{"formula": "corundum (Al2O3)", "case": "S replacing O (SO), q = +4, S displaced from the lattice site on relaxation, similar to a vacancy–interstitial complex", "xc": "PBEsol (partly with r2SCAN force constants) + T-matrix", "remark": "not checked against measurements; the defect's scattering is probably a little low; a charged defect's resonance can depend on the cell's size", "lowest-lying phonon scattering resonance frequency, phase-shift derived, sharp or broad [THz]": 3.5}
{"formula": "4H-SiC", "case": "Zn interstitial (Zn_i), 4H crystal, uncharged defect", "xc": "PBEsol (partly with r2SCAN force constants) + T-matrix", "remark": "not checked against measurements; from a small supercell, whose images affect the defect strongly", "lowest-lying phonon scattering resonance frequency, phase-shift derived, sharp or broad [THz]": 2.7}
{"formula": "Si", "case": "Pt substitutional (PtSi), charge state q = 0", "xc": "r2SCAN + T-matrix", "remark": "not checked against measurements; rough, as its electronic state depends on the k-points; rough, as an atom is too loosely held to be harmonic", "lowest-lying phonon scattering resonance frequency, phase-shift derived, sharp or broad [THz]": 0.74}
{"formula": "GaAs", "case": "K replacing Ga (KGa), defect charge -2, K relaxes away from the ideal site", "xc": "HSE06 (partly with r2SCAN force constants) + T-matrix", "remark": "not checked against measurements; the defect's scattering is probably a little low; a charged defect's resonance can depend on the cell's size; from a small supercell, whose images affect the defect strongly; rough, as an atom is too loosely held to be harmonic", "lowest-lying phonon scattering resonance frequency, phase-shift derived, sharp or broad [THz]": 1.3}
{"formula": "beta-Ga2O3", "case": "Au replacing Ga (AuGa), octahedral Ga site, +2 charge state", "xc": "PBEsol (partly with r2SCAN force constants) + T-matrix", "remark": "not checked against measurements; the defect's scattering is probably a little low; a charged defect's resonance can depend on the cell's size", "lowest-lying phonon scattering resonance frequency, phase-shift derived, sharp or broad [THz]": 5.2}
{"formula": "AlN", "case": "Pt replacing Al (PtAl), q = +1, spin state 2S = 2", "xc": "HSE06 (partly with r2SCAN force constants) + T-matrix", "remark": "not checked against measurements; the defect's scattering is probably a little low; a charged defect's resonance can depend on the cell's size; leaves out scattering by the defect's spin or reorientation", "lowest-lying phonon scattering resonance frequency, phase-shift derived, sharp or broad [THz]": 2.2}
{"formula": "cubic diamond (C)", "case": "Pt substitutional (PtC), charge state +1, 1 unpaired electron", "xc": "HSE06 (partly with r2SCAN force constants) + T-matrix", "remark": "not checked against measurements; leaves out scattering by the defect's spin or reorientation; rough, as its electronic state depends on the k-points; the force constants are rough", "lowest-lying phonon scattering resonance frequency, phase-shift derived, sharp or broad [THz]": 3.7}
{"formula": "monoclinic ZrO2", "case": "Al replacing Zr (AlZr), defect charge of -1", "xc": "HSE06 (partly with r2SCAN force constants) + T-matrix", "remark": "not checked against measurements; the defect's scattering is probably a little low; a charged defect's resonance can depend on the cell's size; the host's anharmonic force constants fit less well than usual", "lowest-lying phonon scattering resonance frequency, phase-shift derived, sharp or broad [THz]": 6.7}
{"formula": "GaSb", "case": "H interstitial (H_i), defect charge of +1", "xc": "PBEsol (partly with r2SCAN force constants) + T-matrix", "remark": "not checked against measurements; the defect's scattering is probably a little low; a charged defect's resonance can depend on the cell's size; the host's gap nearly or wholly closes in this functional; rough, as an atom is too loosely held to be harmonic", "lowest-lying phonon scattering resonance frequency, phase-shift derived, sharp or broad [THz]": 1.2}
{"formula": "monoclinic HfO2", "sg": "P21/c", "case": "vacancy on O's site, fourfold O site, charge +2", "xc": "PBEsol (partly with r2SCAN force constants) + T-matrix", "remark": "not checked against measurements; the defect's scattering is probably a little low; a charged defect's resonance can depend on the cell's size; the host's anharmonic force constants fit less well than usual; a lower structure may have been missed; this charge state may not be the stable one", "lowest-lying phonon scattering resonance frequency, phase-shift derived, sharp or broad [THz]": 5.2}
{"formula": "cubic BN", "case": "Si interstitial (Si_i), defect charge of +2", "xc": "r2SCAN + T-matrix", "remark": "not checked against measurements; the defect's scattering is probably a little low; a charged defect's resonance can depend on the cell's size", "lowest-lying phonon scattering resonance frequency, phase-shift derived, sharp or broad [THz]": 4.5}
{"formula": "zinc-blende GeSi", "sg": "F-43m", "case": "interstitial N, ordered model, charge +1", "xc": "PBEsol (partly with r2SCAN force constants) + T-matrix", "remark": "not checked against measurements; rough, as its electronic state depends on the k-points; the real, disordered material conducts heat much less well; rough, as an atom is too loosely held to be harmonic; the force constants are rough", "lowest-lying phonon scattering resonance frequency, phase-shift derived, sharp or broad [THz]": 1.3}
{"formula": "zinc-blende InP", "sg": "F-43m", "case": "vacancy on P's site, charge +3", "xc": "PBEsol (partly with r2SCAN force constants) + T-matrix", "remark": "not checked against measurements; the defect's scattering is probably a little low; a charged defect's resonance can depend on the cell's size; a lower structure may have been missed; this charge state may not be the stable one", "lowest-lying phonon scattering resonance frequency, phase-shift derived, sharp or broad [THz]": 1.6}
{"formula": "rhombohedral ZnInGaO4", "sg": "R3m, #160", "case": "Na replacing In (NaIn), ordered structure, -2 charge state", "xc": "r2SCAN + T-matrix", "remark": "not checked against measurements; the defect's scattering is probably a little low; a charged defect's resonance can depend on the cell's size; the change in the bonds probably reaches beyond the atoms calculated; the real, disordered material conducts heat much less well", "lowest-lying phonon scattering resonance frequency, phase-shift derived, sharp or broad [THz]": 3.6}
{"formula": "cubic BAs", "case": "H replacing As (HAs), uncharged defect, hydrogen relaxed away from the ideal site", "xc": "PBEsol (partly with r2SCAN force constants) + T-matrix", "remark": "not checked against measurements; from a small supercell, whose images affect the defect strongly", "lowest-lying phonon scattering resonance frequency, phase-shift derived, sharp or broad [THz]": 6.7}
{"formula": "MgO", "sg": "Fm-3m", "case": "interstitial As, charge -1", "xc": "r2SCAN + T-matrix", "remark": "not checked against measurements; the defect's scattering is probably a little low; a charged defect's resonance can depend on the cell's size", "lowest-lying phonon scattering resonance frequency, phase-shift derived, sharp or broad [THz]": 3.0}